Simulation summary

| Formula | Symmetry | System | Theory | Remark | Result |
|---|---|---|---|---|---|
| Au5InGe | P4/mmm | - | GGA-PBEsol | - | near-Fermi-level density of states (DOS, window half-width ≈ 0.4 eV) 0.316 states/eV per atom |
| tetragonal CaMnRuSi<sub>2</sub> | I-4m2, no. 119 | Ga incorporated on the Si sublattice (GaSi), 1 in every 10 substituted | r²SCAN+rVV10 | - | near-Fermi-level density of states (DOS, window half-width ≈ 0.4 eV) 0.485 states/eV per atom; spin polarization P close to the Fermi level -15.91 %; M<sub>tot</sub> per cell 14.04 μB; highest spin magnetic moment among all atomic sites 3.303 μB |
| Sc3RuGa3Ge2 | P31m | Lu substituting for Sc, 1 in 9 | HSE | - | near-Fermi-level density of states (DOS, window half-width ≈ 0.4 eV) 0.182 states/eV per atom |
| NbRh3 | Pm-3m | - | TM | - | near-Fermi-level density of states (DOS, window half-width ≈ 0.4 eV) 0.613 states/eV per atom |
| orthorhombic K<sub>3</sub>Ag<sub>2</sub>F<sub>7</sub> | Ccce, no. 68 | neutral Ag monovacancy (VAg), 24-atom host supercell | vdW-DF-cx | - | near-Fermi-level density of states (DOS, window half-width ≈ 0.4 eV) 0.478 states/eV per atom |
| monoclinic LaFe<sub>5</sub>Al<sub>7</sub> | C2, no. 5 | Zn incorporated on the Al sublattice (ZnAl) (next to 7 Al, 6 Fe and 1 La), 1 in every 14 substituted | GGA-PBEsol | - | near-Fermi-level density of states (DOS, window half-width ≈ 0.4 eV) 0.696 states/eV per atom; spin polarization P close to the Fermi level -17.78 %; M<sub>tot</sub> per cell 15.47 μB; highest spin magnetic moment among all atomic sites 2.060 μB |
| rhombohedral Ti<sub>3</sub>Pd<sub>4</sub> | R-3, no. 148 | - | GGA-PBEsol | - | near-Fermi-level density of states (DOS, window half-width ≈ 0.4 eV) 1.086 states/eV per atom |
| WMoRh2 | I4/mmm | - | r²SCAN+rVV10 | - | near-Fermi-level density of states (DOS, window half-width ≈ 0.4 eV) 0.554 states/eV per atom |
| tetragonal Hf<sub>2</sub>Pd<sub>9</sub>Bi | P4/mmm, no. 123 | neutral C interstitial (C<sub>i</sub>), 24-atom host supercell | r²SCAN+SOC | - | near-Fermi-level density of states (DOS, window half-width ≈ 0.4 eV) 0.383 states/eV per atom |
| cubic AuAgSb | F-43m, no. 216 | - | GGA-PBEsol | - | near-Fermi-level density of states (DOS, window half-width ≈ 0.4 eV) 0.320 states/eV per atom |
| monoclinic Ti<sub>2</sub>V<sub>3</sub>C<sub>4</sub> | C2/m, no. 12 | Cr incorporated on the vanadium sublattice (Cr<sub>V</sub>) (5-fold site), 1 in every 9 substituted | r²SCAN | - | near-Fermi-level density of states (DOS, window half-width ≈ 0.4 eV) 0.427 states/eV per atom |
| tetragonal BaCu<sub>2</sub>InS<sub>4</sub> | I-42m, no. 121 | - | GGA-PBEsol | - | near-Fermi-level density of states (DOS, window half-width ≈ 0.4 eV) 0.324 states/eV per atom |
| trigonal TaGe<sub>2</sub> | P3<sub>2</sub>12, no. 153 | - | AM05 | - | near-Fermi-level density of states (DOS, window half-width ≈ 0.4 eV) 0.323 states/eV per atom |
| monoclinic TaMo<sub>3</sub>S<sub>4</sub>Te<sub>4</sub> | Pm, no. 6 | neutral Te monovacancy (VTe) (site 2 of 4), 24-atom host supercell | rVV10 | - | near-Fermi-level density of states (DOS, window half-width ≈ 0.4 eV) 0.277 states/eV per atom |
| orthorhombic CoSn<sub>4</sub> | Ccce, no. 68 | - | r²SCAN | doubtful | near-Fermi-level density of states (DOS, window half-width ≈ 0.4 eV) 0.456 states/eV per atom |
| rhombohedral Y<sub>5</sub>CN<sub>4</sub> | R-3m, no. 166 | neutral Y monovacancy (VY) (site 1 of 3), 30-atom host supercell | HSE03 | - | near-Fermi-level density of states (DOS, window half-width ≈ 0.4 eV) 0.505 states/eV per atom |